Computed values

ordered CsZnAs$_{0.75}$P$_{0.25}$ (space group Imm2) was studied in evGW0@r2SCAN, where its computed band gap equals 0.99 eV.

Within PBE0+SOC, ordered Cd$_{2}$PbS$_{0.5}$Se$_{2.5}$ (space group P3m1) (on the lattice of Cd4Hg2SSe5) is found to have a computed band gap of 1.70 eV.

Rb$_{2}$NaTa$_{3}$O$_{9}$ (space group P$\bar{3}$m1) (on the lattice of K2NaTa3O9) was studied in DFT (LDA), where its computed band gap equals 2.08 eV.

Within DFT-HSE06, ordered In$_{0.75}$Ga$_{0.25}$P$_{0.5}$Sb$_{0.5}$ (space group C2) (+3% biaxial strain in the (100) plane) is found to have a computed band gap of 0.50 eV.

Within DFT-HSE06, KTlCu$_{4}$Nb$_{2}$S$_{8}$ (space group Pm) is found to have a computed band gap of 2.48 eV.

Within LAK, VMnZn (space group I4mm) is found to have a computed band gap of 0.00 eV.

orthorhombic LaTaO$_{4}$ (-3.6% biaxial strain in the (010) plane) was studied in DFT-HSE06, where its computed band gap equals 5.19 eV.

Within revM11, MgSn$_{3}$O$_{4}$ (space group I4mm) is found to have a computed band gap of 6.58 eV.

RhPtZnIn (space group Pmmm) was studied in DFT-HSE06, where its computed band gap equals 0.00 eV.

Within PBEsol+DMFT, Cr3WSb8 (space group P422) (-3.6% biaxial strain in the (110) plane, other dimensions held) is found to have a computed band gap of 0.00 eV.

Within DFT (LDA), ZrAgSi (space group P$\bar{6}$m2) is found to have a computed band gap of 0.00 eV.

Mg$_{2}$Zn$_{4}$S$_{5}$Te (space group P3) was studied in r2SCANh+SOC, where its computed band gap equals 3.35 eV.

Within DFT (LDA), Sc$_{2}$RhNi (space group P4/mmm) (on the lattice of Sc2RhPd) is found to have a computed band gap of 0.00 eV.

Within DFT-HSE06, ordered Mg$_{0.75}$Zn$_{0.25}$O (space group R$\bar{3}$m) is found to have a computed band gap of 5.19 eV.

Within HISS, Hf2TiSe4S2 (space group C2/m) is found to have a computed band gap of 1.16 eV.

ordered Pb$_{2}$Te$_{2}$Se$_{0.5}$S$_{0.5}$ (space group P2/m) was studied in LDA (VWN), where its computed band gap equals 0.00 eV.

LaCuTe (space group P4/nmm) (on the lattice of LaAuTe) was studied in HISS, where its computed band gap equals 0.00 eV.

SrBe$_{2}$PAs (space group I4mm) was studied in MN12-SX, where its computed band gap equals 1.08 eV.

Within DFT-HSE06, K$_{2}$ZnGeCl$_{6}$ (space group R3) (+3% biaxial strain in the (10-10) plane) is found to have a computed band gap of 4.88 eV.

Within MS-B86bl, Ba₂IrZnO₆ (space group Fm3̄m) (pressure: 3 GPa) (remark: not the ground state; doubtful: the gap is so narrow that the bands may be crossed or inverted) is found to have a computed band gap of 0.09 eV.

Within HISS, CsKPdI$_{2}$Cl$_{2}$ (space group P2/m) is found to have a computed band gap of 2.59 eV.

Within PBEsol+D3(BJ)+SOC, ordered AuBr$_{0.25}$Cl$_{0.75}$ (space group Amm2) is found to have a computed band gap of 0.59 eV.

Within DFT (LDA), Pb$_{4}$GeS$_{4}$Se (space group R3m) (remark: doubtful: the gap is so narrow that the bands may be crossed or inverted) is found to have a computed band gap of 0.12 eV.

ordered InP$_{0.2}$As$_{0.6}$Sb$_{0.2}$ (space group R3m) was studied in r2SCAN0, where its computed band gap equals 0.58 eV.